Formula & Case & Method & Remark & Result \\
\hline
RhH(CO)$_4$···CF$_3$ pre-reaction complex for gas-phase abstraction leading to Rh(CO)$_4$ + CHF$_3$ & total electron spin 1/2 & ωB97X-D3(BJ) & - & ΔS(298 K, 1 bar) relative to separated reactants -130.5 J/(mol K); sum of Hirshfeld atomic charges Σq over the fragment from reactant 1 -0.03 e; integrated spin density on the atoms of reactant 1 0.01 \\
a shorted capacitor of polar (Pca21) ZrO2 (001) between Ti-ended TiN(111) electrodes & 8 cation planes thick, rock-salt TiN strained to fit the film, abrupt single-domain model, polarization counted from cubic fluorite, polarized from bottom to top, with one O moved from the film's outermost layer into the electrode at the bottom interface, one per 80 Å², neutral cell, planes counted from the interface that the polarization points away from & r2SCAN+rVV10 & not checked against measurements; an electrode reconstructed; the defect may be spread over several sites & local cation–anion polar displacement normal to the interface at cation plane 2 0.24 angstrom; local cation–anion polar displacement normal to the interface at cation plane 3 0.25 angstrom; local cation–anion polar displacement normal to the interface at cation plane 4 0.25 angstrom; local cation–anion polar displacement normal to the interface at cation plane 5 0.25 angstrom; local cation–anion polar displacement normal to the interface at cation plane 6 0.24 angstrom; local cation–anion polar displacement normal to the interface at cation plane 7 0.23 angstrom \\
Pd_6 cluster on α-cristobalite SiO$_2$(101) (2.4 OSiMe3/nm², 2.4 OH/nm²) & lowest-energy isomer identified, without surface reaction & HSE06+D3(BJ)//r2SCAN+rVV10 & the same calculation in r2SCAN+rVV10 missed its lab check; may include a change of the surface itself; an atom lies within the surface; rests on an intact structure that is metastable against reacting with the surface & E$_b$/n relative to isolated adatoms (positive = attractive) 0.56 eV; energy to split into supported clusters of 4 and 2 atoms 1.26 eV \\
tantalum substituted for silicon at the (131) twin boundary in C54-structured TiSi$_2$ & in place of one silicon atom 1.4 Å off the boundary plane, one impurity atom per 0.73 nm², indexed with a < b < c & DFT (r2SCAN) & not checked against measurements & segregation energy relative to a substitutional site in bulk TiSi$_2$ (negative = favorable segregation) -0.42 eV \\
gallium(III) phosphide & iodine-for-phosphorus substitution & DD-RSH-CAM & a further charge may be stable & max. stable charge state q 2 e; lowest stable charge state 0.00 e \\
one Br atom on free-standing graphene with a 21.8° tilt boundary of pentagons and heptagons & where it lands & r2SCAN+rVV10 & - & separation from the middle plane of the host sheet 3.00 angstrom; net atomic charge of Br from Bader analysis -0.49 e; Br magnetic moment integrated in the PAW sphere 0.27 μB; smallest separation between the guest bromine and any carbon atom of the host sheet 3.02 angstrom; maximum atomic displacement Δr$_{max}$ within the membrane 0.06 angstrom \\
amorphous multicomponent oxide with In, Ga and Zn cations in a mole ratio of 1:3:6 & O atom (bonded to 1 Ga and 2 Zn; 3.54 Å from the defect) at an O vacancy (charge 0; the missing O was bonded to 2 Ga and 1 Zn; nearest metals Ga at 1.5 Å, Ga at 1.6 Å, Zn at 2.4 Å, Ga at 3.3 Å and Zn at 3.5 Å) & LAK on r2SCAN geometries & such values missed their lab check; a learned potential made the glass & nuclear quadrupole coupling constant C_Q of ¹⁷O 4.13 MHz \\
Zn impurity at the Σ9 (221)[1$\bar{1}$0] symmetric tilt grain boundary in face-centered cubic Rh & Rh substitutional site, 2.4 Å off the boundary plane, 1 solute/0.87 nm² & DFT (r2SCAN) & this method missed its lab check & energy change on moving the solute from a substitutional site in bulk Rh to the segregation site -0.04 eV \\